Mg2MnSe3 (Cm, no. 8), neutral Mn vacancy, periodic cell with 30 atoms by DFT (r2SCAN) (remark: not the ground state) => total spin magnetic moment of the cell 18 μB, highest spin magnetic moment among all atomic sites 4.352 μB
γ-magnesium orthogermanate, Cd substituting for Mg, 1 out of 16 by TM (remark: doubtful: it includes the strain energy of another functional's geometry) => substitution energy E_sub 4.32 eV
Ca2PtPd3Si4 (P-4m2, no. 115), neutral Pt antisite on the Pd site (5-fold site), 40-atom cell, chemical potentials of the pure elements by DFT (PBEsol) => formation energy E_f -0.59 eV
Sn2HgBi2 (P-1, no. 2), (001) face, 11.5 Å thick film by DFT (LDA) => E_surf 0.57 J/m²
Ta3Pd (Pm-3n, no. 223), neutral Pd vacancy, periodic cell with 32 atoms by r2SCAN+SOC => DOS within ~0.4 eV of EF 0.907 states/eV per atom
Nb5Ru6Pd (Immm, no. 71), (001) face, 6.4 Å thick film by r2SCAN+SOC => DOS within ~0.2 eV of EF 0.988 states/eV per atom
La2ScZn (P4mm, no. 99), (110) face, 5.0 Å thick film by SevenNet-l3i5 (machine-learned potential) => E_surf 0.56 J/m²
LaRh2GaGe (I4mm), Zn substituting for Ga, 1 in 5 by hybrid DFT (HSE06) => DOS within ~0.4 eV of EF 0.385 states/eV per atom